Ra3Au in R-3c
functional: isotropic Eliashberg theory in PBEsol
superconducting critical temperature Tc from the isotropic Eliashberg equations: 0.0 K

monoclinic Ga3AlS4 in P2_1/m, #11
functional: r²SCAN
hole effective mass in the heaviest direction: 4.08 m₀
energy separation to the next band at the valence band maximum: 1.03 eV
smallest splitting between the lowest and next conduction bands near the conduction band minimum: 0.00 eV
minimum splitting between the top two valence bands near the VBM: 0.61 eV

CsBiMo2O8 in Pccm
functional: r²SCAN
ρ_calc: 5.44 g/cm3
ΔE vs. competing phases: -17 meV atom⁻¹
cohesive energy Ec: 5.14 eV/atom

cubic LiSnSb in F-43m, #216
functional: PBEsol
formation energy from the elements: -0.2 eV/atom

monoclinic barium tellurite in P2_1/m, #11
functional: r²SCAN
computed Kane energy at the minimum direct band gap: 0.75 eV

cubic Au3NbSe4 in P-43m, #215
functional: r2SCAN+rVV10
cell volume per atom: 27 Å³/atom

tetragonal Na2ZnH4 in I4/mmm, #139
functional: r2SCAN+rVV10
ρ_calc: 2.53 g/cm3
ΔE vs. competing phases: 79 meV atom⁻¹
cohesive energy Ec: 2.06 eV/atom

monoclinic Cd2Cl3 in C2/m, #12
functional: r2SCAN+rVV10
cell volume per atom: 26 Å³/atom

tetragonal sodium aluminate in P4/nmm, #129
functional: r²SCAN
remark: without LO-TO splitting
highest phonon wavenumber at q = 0 (without LO–TO splitting): 948 cm⁻¹

tetragonal MoGeSi in I4/mmm, #139
functional: r²SCAN
formation energy from the elements: -0.1 eV/atom

rock-salt InSe in Fm-3m
functional: r²SCAN
ρ_calc: 6.39 g/cm3
ΔE vs. competing phases: 134 meV atom⁻¹
cohesive energy Ec: 3.01 eV/atom
total DOS at the Fermi energy: 0.51 per eV per atom
measured: InSe (rhombohedral, R3m): density 5.59 g/cm³

hexagonal BaRh3Zn2 in P6/mmm, #191
functional: r²SCAN
formation energy from the elements: -0.3 eV/atom